Computed values

According to DD-PBE0 on HSE06 geometries, Mo on In's site next to interstitial O in bixbyite In2O3 in Ia-3 (charge 0, spin 1/2, on the In site with 6 O at a mean 2.19 Å, about C1 symmetry, nucleus: In with 6 O at 2.13 to 2.24 Å, 3.42 Å from the atom with the most spin) has an indium-115 quadrupole coupling constant eQV_zz/h of 128 MHz and a net unpaired spin inside the atomic Voronoi polyhedron of 0.007 electrons.
At the DD-PBE0 on HSE06 geometries level, substitutional vanadium on the Ga site in IGZO in P2/m (Ga and Zn ordered in rows, charge 0, spin 1, about Cs symmetry, nucleus: In with 6 O at 2.16 to 2.23 Å, 3.64 Å from the atom with the most spin) shows an indium-115 quadrupole coupling constant eQV_zz/h of 190 MHz and a net unpaired spin inside the atomic Voronoi polyhedron of 0.002 electrons.